DFT results

HfZrO4 [Pc], Si on Hf's site next to Si on Hf's site, an ordered alloy
functional: HSE06
remark: the host may rearrange around Si_Hf–Si_Hf(+2)
E_bind (energy released on pairing) for Fermi level at the host's own trapped hole's level: 0.75 eV

Mn2PtS6 [C2/m], (20-1) surface, ending in 3 S over Mn2Pt
functional: r2SCAN+rVV10
displacement of surface sulfur atoms away from the middle of the slab: 0.01 angstrom

MgInAlTe4 [I-4], N on Te's site
functional: r2SCAN+rVV10 with HSE06 band edges
remark: further charges may be stable
zero-phonon transition energy for electron capture by the q = 0 defect: 1.77 eV
lattice relaxation energy for electron capture by the 0 charge state: 0.26 eV
average phonon energy for electron capture in charge state 0: 39 meV
lower-bound estimate of the Huang–Rhys parameter S for electron trapping in charge state 0: 6.8
classical NMP barrier (e⁻ capture, initial charge state 0): 2.15 eV
emission maximum assuming radiative electron capture by a center of charge 0: 1.51 eV

bromellite (BeO), defect pair of Li replacing Be and B replacing Be
functional: HSE06
metastable E(0/-) - E_VBM: 8.59 eV
metastable E_CBM - E(0/-): 0.99 eV
metastable E(-/2-) - E_VBM: 7.28 eV
metastable E_CBM - E(-/2-): 2.29 eV
metastable E(2-/3-) - E_VBM: 9.40 eV
metastable E_CBM - E(2-/3-): 0.17 eV

monoclinic Sr₂Bi₂O₂Se₃ [C2/m, monoclinic], (001) slab, terminated by a half layer of Se over Bi, from the bulk band edges
functional: r2SCAN
E_vac − E_VBM: 4.80 eV

scheelite-type ZrGeO₄, (101) slab, terminated by O over Ge, O and O
functional: r2SCAN
calculated forbidden gap width at the crystal surface: 3.81 eV

tetragonal Ag₂GaAlS₄ [I4̄, tetragonal], Si replacing Al, in the growth limit that most favours this defect
functional: r2SCAN with HSE06 band edges
E_form (E_F at midgap): 0.42 eV

zinc-blende GaP [F-43m], Ga vacancy
functional: r2SCAN with HSE06 band edges
remark: further charges may be stable
no. of unpaired electrons for defect charge +3: 0.00
no. of unpaired electrons for defect charge +1: 0.00
no. of unpaired electrons for defect charge -2: 1
no. of unpaired electrons for defect charge -3: 0.00

TaAgAu [P4/nmm], (101) surface, ending in TaAg over 2 Au
functional: r2SCAN
vacuum work function: 4.26 eV

4H-SiC, defect pair of Sc replacing Si and B replacing C
functional: HSE06
remark: B_C–Sc_Si can rearrange into a lower defect
magnetic moment (q = 0): 0 μ_B
magnetic moment (q = -1): 1 μ_B
magnetic moment (q = -2): 0 μ_B

cubic Cd₇ZnTe₈ [F4̄3m, cubic], Te hopping between interstitial positions, path: the easiest
functional: r2SCAN+rVV10 on a learned potential's paths
migration barrier E_m: 0.34 eV

KAuSe [Cmcm], Au on K's site
functional: r2SCAN+rVV10 with HSE06 band edges
spectral width of the emission at T = 300 K (h⁺ capture, initial q = -2): 0.41 eV